First-principles data

At the DFT (PBEsol) level, diffusion of the pair of substitutional Cu and a vacancy on Ti sites along the Σ5 (310)[001] symmetric tilt grain boundary in rock-salt TiN (remark: not checked against measurements) shows a migration barrier (along [001]) of 3.28 eV, a migration barrier (along [1-30]) of 3.18 eV, a migration barrier in the easiest direction minus the bulk's of 0.18 eV and a migration barrier in the easiest direction minus the bulk's, plus the segregation energy of -1.40 eV.
According to hybrid DFT (HSE06), Si interstitial migration in bixbyite indium(III) oxide [Ia3̄] (path: the lowest for long-range travel, charge +4) (remark: not checked against measurements) has a migration barrier of 2.47 eV, a migration volume (positive if pressure raises the barrier) of -6.5 Å³, a slope of the migration barrier with tensile biaxial strain in the (001) plane (minimum over orientations) of -71 meV/%, a slope of the migration barrier with tensile biaxial strain in the (001) plane (maximum over orientations) of 173 meV/%, a slope of the migration barrier with tensile strain under uniaxial stress along [110] (minimum over orientations) of -46 meV/% and a slope of the migration barrier with tensile strain under uniaxial stress along [110] (maximum over orientations) of 163 meV/%.
At the DFT (PBEsol) level, Zn interstitial migration in A-lanthana (path: the lowest for long-range travel within one plane, charge 0) (remark: not checked against measurements) shows a migration barrier of 1.30 eV, a migration volume (positive if pressure raises the barrier) of 25.1 Å³, a slope of the migration barrier with tensile biaxial strain in the (001) plane of 188 meV/%, a slope of the migration barrier with tensile strain under uniaxial stress along [100] (minimum over orientations) of -15 meV/% and a slope of the migration barrier with tensile strain under uniaxial stress along [100] (maximum over orientations) of 110 meV/%.
According to optB86b-vdW on r²SCAN geometries, Na interstitial migration in molybdenum disilicide (MoSi₂) [I4/mmm] (remark: not checked against measurements) has a migration barrier (within the (001) plane) of 1.99 eV and a migration barrier (in all three dimensions) of 3.04 eV.
According to DFT (r2SCAN), Cu interstitial migration in TiAlN₂ [I4₁/amd] (atomically ordered alloy) (remark: not checked against measurements) has a migration barrier (in all three dimensions) of 1.01 eV and a solution energy at the highest saddle (against bulk Cu) of 8.90 eV.
According to RPBE on r²SCAN geometries, Co interstitial migration in vanadium mononitride (VN) [P6̄m2] (remark: not checked against measurements) has a migration barrier (in all three dimensions) of 2.50 eV and a solution energy at the highest saddle (against bulk Co) of 9.46 eV.
According to RPBE, substitutional Si on the Mo sublattice paired with a single Mo vacancy in pentamolybdenum trisilicide (Mo₅Si₃) [I4/mcm] (remark: the same calculation in r2SCAN missed its lab check on diffusion in compounds; a lower path may exist) has a migration barrier (in the basal plane) of 3.80 eV, an activation energy of diffusion, formation plus migration (in the basal plane, stoichiometric crystal at 300 °C) of 6.60 eV and a migration barrier counted from the lowest metastable state on its path (in the basal plane) of 3.55 eV.
According to RPBE, the Si vacancy on Mo/Si-terminated A15 Mo3Si(211) (most stable termination, unreconstructed) (remark: the same calculation in r2SCAN missed its lab check on pure metals' adatoms; a lower path may exist; this ideal face wouldn't be stable in equilibrium) has a migration barrier (across [01-1]) of 1.90 eV and an activation energy of diffusion, formation plus migration (across [01-1], stoichiometric crystal at 300 °C) of 4.09 eV.
According to optB86b-vdW on r²SCAN geometries, vacancy-mediated migration of Si in ruthenium metal (Ru) [P6₃/mmc] (on the Ru sublattice, in a pair with one Ru vacancy) (remark: not checked against measurements) has a migration barrier (within the (001) plane) of 1.74 eV, a upper bound on the migration barrier (in all three dimensions) of 1.75 eV, a top of the highest hop in which the guest moves (above the lowest guest-vacancy pair) of 0.58 eV and a solute-vacancy binding energy (positive if they attract) of 0.33 eV.
At the DFT (r2SCAN) level, Fe interstitial migration in alpha-quartz silicon dioxide [P3₂21] (path: the lowest for long-range travel along one line, charge +2) (remark: not checked against measurements) shows a migration barrier of 0.08 eV and a migration volume (positive if pressure raises the barrier) of 0.5 Å³.
At the RPBE level, Ti migration by the vacancy mechanism in Cu [Fm-3m] (path: the lowest for long-range travel, on Cu's site, paired with a vacancy of Cu) shows a migration barrier of 0.59 eV.
At the PBEsol on r²SCAN geometries level, W interstitial migration in dimolybdenum nitride (Mo₂N) [I4₁/amd] (remark: not checked against measurements; the host's order may not be its lowest; the perfect host can distort, which makes this less sure; a lower, rearranged form of the interstitial may be missing; a lower path may be missing) shows a migration barrier (along [010]) of 0.79 eV, a upper bound on the migration barrier (in all three dimensions) of 0.87 eV, a solution energy at the highest saddle (against bulk W) of 7.77 eV and a migration barrier as a true interstitial, never resting on a host atom's site of 0.56 eV.